When MnLi<sub>4</sub>OF<sub>5</sub> in C2/m, No. 12 is calculated with r²SCAN+U, the m<sub>h</sub>* at 10° from [101] is 3.8 m₀, the b-axis hole effective mass is 5.1 m₀ and the m<sub>h</sub>* at 17° from [10−1] is 14 m₀.
When AlInS<sub>3</sub> in P6<sub>1</sub>, No. 169 is calculated with r2SCAN, the hole effective mass in the ab plane is 7.9 m₀ and the hole mass parallel to the c-axis is 1.8 m₀.